## LiMgPtSb (F-43m, cubic)
WC results
density of states within about 0.2 eV of the Fermi level: 0.127 states/eV per atom

## Nb6FeSb2 (P-62m)
DFT-HSE06 results
density of states within about 0.2 eV of the Fermi level: 0.508 states/eV per atom
shear modulus (Hill average): 74.17 GPa
Young's modulus (Hill average): 196.6 GPa
elastic constant C11: 307.1 GPa
elastic constant C12: 151.9 GPa
elastic constant C13: 127.4 GPa

## D1a MoNi4
DFT-HSE06 results
density of states within about 0.2 eV of the Fermi level: 0.616 states/eV per atom
shear modulus (Hill average): 93.53 GPa
Young's modulus (Hill average): 248.9 GPa
elastic constant C11: 341.6 GPa
elastic constant C12: 180.8 GPa
elastic constant C13: 209.0 GPa
experimental value: Ni0.8Mo0.2 (alloy, Fm-3m): Young's modulus = 189 GPa (film, electrodeposited, 29 wt% Mo, about 6 nm grains, nanoindentation)

## NbCo2Ag (Fm-3m)
AM05+SOC results
density of states within about 0.2 eV of the Fermi level: 0.466 states/eV per atom

## MgCd3Se3Te (Pmm2)
N12 results
density of states within about 0.2 eV of the Fermi level: 0.185 states/eV per atom

## FePd7 (Fm-3m, cubic), +0.75% isotropic strain within the (110) plane
DFT-PBEsol results
density of states within about 0.2 eV of the Fermi level: 1.334 states/eV per atom
spin polarisation near the Fermi level: -32.75 %
largest spin moment on one atom: 3.306 μB
magnetocrystalline anisotropy (positive for an easy axis): 0.001 meV/atom
magnetocrystalline anisotropy per volume (positive for an easy axis): 0.012 MJ/m³
orbital moment of the most magnetic element: 0.078 μB

## W2TiSi2C5 (P3m1, trigonal)
MS1 results
remark: doubtful: the average over energy may be far from the value at the Fermi level itself, and can even change the other way
density of states within about 0.2 eV of the Fermi level: 0.463 states/eV per atom

## PtCu3Al (Imm2, orthorhombic)
DFT-PBEsol results
density of states within about 0.2 eV of the Fermi level: 0.311 states/eV per atom
shear modulus (Hill average): 64.56 GPa
Young's modulus (Hill average): 172.5 GPa
Poisson's ratio (Hill average): 0.336
longitudinal speed of sound in a polycrystal: 4.902 km/s
transverse speed of sound in a polycrystal: 2.437 km/s